Within r2SCAN meta-GGA, Mg2Pd3Cu3 in Pmmm is found to have a partial DOS of Pd 4d states at EF per eV and Pd atom of 0.14 and a partial DOS of Cu 3d states at EF per eV and Cu atom of 0.048.